We ran r²SCAN on monoclinic Mg2InAl2 (P2/m) (remark: doubtful) and found that its density of states within about 0.2 eV of the Fermi energy is 0.351 states/eV per atom.
We ran optB86b-vdW on ThFe2Si2 (I4/mmm) (-2.4% uniaxial strain along [100]) and found that its density of states within about 0.2 eV of the Fermi energy is 0.635 states/eV per atom.
We ran LDA on cubic Sr2TiNbO6 (Fm-3m) and found that its density of states within about 0.2 eV of the Fermi energy is 0.204 states/eV per atom.
We ran PBEsol on Ti3Mo5 (Im-3m) (on the lattice of V3Mo5) and found that its density of states within about 0.2 eV of the Fermi energy is 1.143 states/eV per atom, its Hill shear modulus is 42.49 GPa, its polycrystalline Young's modulus (Hill) is 120.9 GPa, its stiffness matrix element C11 is 369.2 GPa, its stiffness matrix element C12 is 208.7 GPa and its stiffness matrix element C44 is 26.96 GPa.
When trigonal Pt2ZnGa2 (P-3m1) is calculated with LDA, the density of states within about 0.2 eV of the Fermi energy is 0.292 states/eV per atom, the Hill shear modulus is 50.87 GPa, the polycrystalline Young's modulus (Hill) is 138.6 GPa, the stiffness matrix element C11 is 226.9 GPa, the stiffness matrix element C12 is 123.0 GPa and the stiffness matrix element C13 is 130.8 GPa.
We ran PBEsol on tetragonal Ti4TaGe5 (P4/mmm) and found that its density of states within about 0.2 eV of the Fermi energy is 0.661 states/eV per atom.
When In3Ag2Co2Sb3 (P3m1) (at 2 GPa) is calculated with HSE12s, the density of states within about 0.2 eV of the Fermi energy is 0.348 states/eV per atom.
When tetragonal Au2AgSb (P4/mmm) is calculated with HSE06, the density of states within about 0.2 eV of the Fermi energy is 0.303 states/eV per atom.
We ran LDA on tetragonal Y2ZrIr3 (P4/mmm) (+2% biaxial strain in the (001) plane, other dimensions held) (remark: doubtful) and found that its density of states within about 0.2 eV of the Fermi energy is 0.607 states/eV per atom.
When tetragonal FePd2Ni5 (I4/mmm) (at 6 GPa) is calculated with PBEsol, the density of states within about 0.2 eV of the Fermi energy is 0.907 states/eV per atom, the spin polarisation near the Fermi level is -55.36 %, the maximum site-projected spin moment is 2.787 μB, the magnetocrystalline anisotropy energy E_MCA (positive favors an easy axis) is -0.041 meV/atom, the magneto-crystalline anisotropy energy (MAE) per volume (positive values favour an easy axis) is -0.576 MJ/m³ and the element-resolved orbital moment for the most magnetic element is 0.048 μB.
When tetragonal Ir5CoAl4 (P4/mmm) (at 20 GPa) is calculated with r²SCAN, the density of states within about 0.2 eV of the Fermi energy is 0.298 states/eV per atom, the spin polarisation near the Fermi level is -42.90 % and the maximum site-projected spin moment is 2.129 μB.
We ran OFR2 on cubic BaPdZn3 (Pm-3m) (at 2 GPa) and found that its density of states within about 0.2 eV of the Fermi energy is 0.497 states/eV per atom.
We ran PBEsol on orthorhombic Zr3VO (Cmcm) (spins ferromagnetic) and found that its density of states within about 0.2 eV of the Fermi energy is 1.018 states/eV per atom, its spin polarisation near the Fermi level is -7.48 % and its maximum site-projected spin moment is 1.148 μB.
We ran PBEsol on monoclinic Ti6Si2BC (C2/m) and found that its density of states within about 0.2 eV of the Fermi energy is 0.659 states/eV per atom.
When monoclinic Ag2In5 (C2/m) is calculated with WC, the density of states within about 0.2 eV of the Fermi energy is 0.411 states/eV per atom.
When tetragonal Ti5Te4 (I4/m) (+1.6% biaxial strain in the (100) plane) is calculated with r2SCAN-L, the density of states within about 0.2 eV of the Fermi energy is 0.828 states/eV per atom.